Computed values

gas-phase reaction ScCp2F → ScCp2 + F / PBE0-D3(BJ) / Sc-F distance to the leaving ligand in the reactant: 1.870 Å / total Wiberg-Mayer bond order to the leaving ligand: 0.75 / relaxed force constant of the bond that breaks: 296 N/m / Bader charge on the leaving ligand in the reactant: -0.76 e / electronic dissociation energy to unrelaxed fragments: 634 kJ/mol